With r²SCAN+rVV10, we obtain for vacancy-compensated Na-doped wurtzite ZnO (Na on 8.33% of cation sites, vacancies on 4.17% of O sites) (σ = 0, Zn44Na4O46 SQS (one configuration), lowest path found for P reversal of 48 f.u., no constraint on the path) a volume per cation site (at the transition state) of 24.46 Å³, a c/a ratio (at the transition state) of 1.600 and a calculated band gap (at the transition state) of 1.03 eV. Calculations on N on O's site next to N on O's site in HfZrO4 (Pc) (polar orthorhombic phase, Hf and Zr in alternate (001) planes, charge -1, spin 1/2, on the O site with 2 Hf and 1 Zr at a mean 2.11 Å and the O site with 2 Hf and 2 Zr at a mean 2.19 Å, about C1 symmetry, nucleus: O with 2 Hf at 2.04 to 2.16 Å and 1 Zr at 2.15 Å, 2.68 Å from the atom with the most spin) with r²SCAN on HSE06 geometries (remark: this charge is never the stable one; in a test radical the isotropic part was over 25% off the all-electron value) yield an isotropic ¹⁷O hyperfine coupling a of -16.3 MHz and an axial ¹⁷O hyperfine coupling b (A∥ = a + 2b) of -7.80 MHz. With dielectric-dependent r²SCAN hybrid on r²SCAN geometries, we obtain for substitutional Na on the Zn site at the Zn-core 30° Shockley partial in ZnTe (F-43m) (Burgers vector 1/6⟨112⟩, line along ⟨110⟩, glide plane (111), core structure: glide set, unreconstructed, one defect per 17.3 Å of line) (remark: the same calculation in r2SCAN missed its lab check in Si; includes the potential of a charged line, which depends on the cell) a binding energy to the dislocation (positive if they attract, charge -1) of 0.93 eV. With rev-vdW-DF2, we obtain for the band of the symmetric W-F stretch of F bonded to Mo and W (one mode per cell) at the reacting site before the step WF4* → WF3* + F* (earlier: WF6 dissociates at its bond to F, then the fragment gives F to the face) on clean Mo(110) (1.1 nm² per periodic cell) (remark: such values missed their lab check in r2SCAN+rVV10) a harmonic wavenumber of 503 cm-1. With r²SCAN+rVV10//rev-vdW-DF2, we obtain for SiH3SiH2SiH2 adsorbed on Si-terminated TaSi2(10-12) precovered with 7.9 Br per nm² (1.53 nm² cell) (remark: the same calculation in rev-vdW-DF2 missed its lab check on clean surfaces; the surface itself rearranges; the layer rearranges into a higher form than its reference, and a lower one may exist; an adsorbed state may be short-lived; the layer has a lower arrangement that the search missed; may include a further rebuilding of the surface) a change in adsorption energy from the clean surface (positive if weaker) of 1.76 eV. Calculations on H2* ⟶ 2 H* on Ni2Al3(10-11) with Al termination with rev-vdW-DF2 yield a H-H distance in the transition state (breaking bond) of 0.92 Å, a magnitude of the transition state's imaginary frequency (rigid slab) of 242 cm-1, a net Bader charge on the adsorbate in the transition state of -0.53 e and a zero-point correction to the forward barrier of -0.04 eV. Calculations on Hf0.5Zr0.5O2:(Mg,W) in the polar Pca2₁ phase, on 3.12% and 3.12% of cation sites respectively (unstressed, a single quasi-random Hf15Zr15MgWO64 supercell, uniform P reversal in which polar and spacer layers trade places) with r²SCAN+rVV10 yield a mean travel of the anions relative to the cations of 0.561 Å and an effective charge of an anion over its travel of -1.97 e. With LAK ΔSCF on r²SCAN geometries, we obtain for a Ga atom (neighbours O at 1.82, 1.87, 1.94, 1.95 and 2.05 Å; nearest metal Ga at 2.85 Å; 3.02 Å from the defect) at an O vacancy (charge +2; the missing O was bonded to 3 Ga; nearest metals Ga at 2.6 Å, Ga at 2.7 Å, Ga at 2.8 Å, Ga at 3.0 Å and Ga at 3.4 Å) in amorphous GaZnO_x (Ga/Zn = 5/1) (remark: not checked against measurements; a learned potential made the glass; without the cell's charged background, about 0.2 eV higher per unit of positive charge) a core-level Ga 2p binding-energy shift (relative to its element's mean in the defect-free film) of -0.17 eV.